- trigonal ScInAl2N4 [P3m1, trigonal], under biaxial strain of -0.75% in the (11-20) plane: PET-MAD-S 1.6 (machine-learned potential) atomic volume 12.5 Å^3/atom
- tetragonal Ag3CuNi2Sn2 [P-4m2, tetragonal]: BLYP (remark: doubtful: it relaxed to a cell whose proportions differ from the given one's by over 8%) DOS near EF (about ±0.2 eV) 0.541 states/eV per atom
- alumotantite (AlTaO4), under biaxial strain of +0.8% in the (010) plane: MACE-MPA-0 (machine-learned potential) strain energy 1.635 meV atom⁻¹, direction-averaged in-plane stress σip (positive for tension) 3.133 GPa
- monoclinic SiHfCN [Cm, monoclinic]: PET-MAD-S 1.6 (machine-learned potential) atomic volume 11.1 Å^3/atom